Computed values

ωB97X-D3(BJ) predicts that gaseous (SiF3)2O⁺ (doublet, cation of: hexafluorodisiloxane) has a ZPE correction of 0.641 eV.

DFT-r2SCAN predicts that the 24 Zn atoms in amorphous indium zinc oxide with an atomic In:Zn ratio of 2:1 (defect-free, melt-quenched sample 2) (remark: not checked against measurements; a learned potential made the glass) has a standard deviation of the initial-state Zn 1s core-level shift across atoms of 0.28 eV, a minimum minus mean Zn 1s binding energy in the initial-state approximation of -0.74 eV and a highest initial-state Zn 1s core-level shift (CLS) with respect to the atoms' mean binding energy of 0.52 eV.

scalar-relativistic PBE0 predicts that a single gas-phase pair of neutral Ca and Pb atoms (lowest state found, E(AB) − E(A) − E(B)) (remark: not checked against measurements; lacks spin-orbit coupling, which matters here) has a pair potential V(r) at r = 1.6 Å of 20.67 eV, a pair potential V(r) at r = 1.8 Å of 10.07 eV, a pair potential V(r) at r = 2 Å of 4.848 eV, a pair potential V(r) at r = 2.2 Å of 2.037 eV, a pair potential V(r) at r = 2.4 Å of 0.190 eV and a pair potential V(r) at r = 2.6 Å of -0.763 eV.

ωB97M-V//ωB97X-D3(BJ) predicts that the gas-phase dissociation Ru(CO)3(PMe3)⁻ → Ru(CO)2(PMe3)⁻ + CO (remark: not checked against measurements) has a 0 K dissociation energy of 1.98 eV.

DFT-HSE06 gives rhodium on the gallium site in IGZO (InGaZnO₄) in P2/m, no. 10 (Ga and Zn ordered in rows, charge +1, spin 1/2, about Cs symmetry, nucleus: In with 6 O at 2.16 to 2.23 Å, 4.98 Å from the atom with the most spin, mean of 2 alike) (remark: the isotropic part lacks core polarization) an A_iso(¹¹⁵In) of 1.96 MHz and an axial hyperfine parameter b for indium-115 (with A∥ = a + 2b) of 0.20 MHz.

ωB97M-V//ωB97X-D3(BJ) gives gaseous Mo(NMe2)3⁺ (cation of: tris(dimethylamido)molybdenum) (remark: a ground state's spin is unsure) a lowest-energy spin multiplicity of 3.

RPBE gives H2S adsorbed on bare TiC(100) (coverage 0.82 per nm², intact) (remark: the same calculation in r2SCAN+rVV10 missed its lab check; at best metastable, as a reacted form is lower in r2SCAN+rVV10) a binding energy to the surface (negative if bound) of -0.09 eV.

transition-state theory on r²SCAN+rVV10 predicts that MoCl5 adsorbed on a full inhibitor layer of butanethiol (bound by BuSH → C4H9S* + H*; 0.8 per nm²) on pristine amorphous HfO₂ (1.19 nm² periodic slab model) (remark: not checked against measurements; one patch of a glass that a learned potential made; with estimated vibrations) has an Arrhenius activation energy E_a,des for desorption of the intact molecule, T = 400 °C of 2.63 eV, a log10 of the prefactor of molecular desorption in s⁻¹ at 400 °C of 16.8, a log10[k_des,mol (s⁻¹)] at 250 °C of -8.6, a log10[k_des,mol (s⁻¹)] at 400 °C of -2.9 and a log10[k_des,mol (s⁻¹)] at 550 °C of 0.7.

r²SCAN+rVV10 predicts that the reaction [O]* + Mo(CO)6 → [O]Mo(CO)5* + CO at a full inhibitor layer of butanoic acid (bound by nPrCOOH → C4H7O* + O* + ½ H2; 3.9 per nm²) on clean molybdenum (110) surface (1.54 nm² periodic slab model) (remark: not checked against measurements; an unconfirmed saddle) has a ΔE_TS (vs. separated reactants) of 1.16 eV and an E_a from the adsorbed state of 1.65 eV.

DFT-r2SCAN predicts that wurtzite AlN co-doped with Ca (25% of cation sites) and Si (25% of cation sites) (zero external stress, random alloy modelled by one Al₂₄Ca₁₂Si₁₂N₄₈ SQS, no domain walls) (remark: the same calculation in r2SCAN+rVV10 missed its lab check; functionals disagree widely) has a piezo coefficient d33 of 4.9 pm/V and a d33,f with in-plane substrate clamping, along c of 2.78 pm/V.

r²SCAN with spin–orbit coupling gives Hf₃Te₂ in I4/mmm, no. 139 (r2SCAN-optimized geometry) (remark: without dispersion, so weakly bound layers or chains may lie too far apart) a ρλ along the a axis at constant λ of 19.1 ×10⁻¹⁶ Ω m², a ρλ along the c axis at constant λ of 276 ×10⁻¹⁶ Ω m² and a ρ×λ figure of merit (constant mean free path, from the isotropic average of the conductivity tensor) of 27.6 ×10⁻¹⁶ Ω m².

PBEsol ΔSCF on r²SCAN+rVV10 geometries gives a surface Ru atom (bonded to 6 Al and 4 Ru, and to Cl of the adsorbate; level with the adsorbate-free surface's top heavy atom; one of 3 alike) beside reacted WCl6 (split into Cl4W (on Al and Ru) and 2 × Cl (on Al and Ru)) on bare RuAl (110) substrate (adsorbate coverage of 1.00 per nm²) (remark: its lab check passed, but had no case like this; other products may be lower) a Ru 3d5/2 binding energy shift relative to the substrate peak of 0.02 eV.

RPBE//rev-vdW-DF2 predicts that *CH₂CHCCH → *CHCHCCH + *H over Rh(211) has an activation energy from the adsorbed reactant of 0.52 eV and an E_TS − E(gas-phase reactant) of -1.94 eV.

RPBE + transition-state theory with r²SCAN vibrations predicts that a native palladium interstitial in Pd₂Al₃ in P3̄m1, no. 164 (remark: the same calculation in r2SCAN missed its lab check on diffusion in compounds) has a log₁₀(D_d / cm² s⁻¹) of the defect itself at 300 °C, perpendicular to the c axis of -17.1.

transition-state theory on r²SCAN-D4//PBE0-D3(BJ) with Lindemann falloff gives the gas-phase reaction Ti(N(CH3)2)2Cl2 → Ti(CH3NCH2)Cl2 + HN(CH3)2 (remark: the same calculation in ωB97M-V missed its lab check on main-group rates; the saddle lies below the separated products) a lg(k/s⁻¹) at 300 °C in 100 Pa of N₂ of -1.7.

optB88-vdW//rev-vdW-DF2 predicts that the surface reaction AlH₃(N(CH₃)₃)(ads) → AlH₃(ads) + N(CH₃)₃(ads) on Co(0001) (remark: the same calculation in rev-vdW-DF2 missed its lab check; it probably has a faster way to split; no saddle, and the path may rise further) has an E_max(proposed path) − E(adsorbed reactant) of 1.58 eV and an energy of the highest point on the proposed path relative to the gas-phase reactant of -1.16 eV.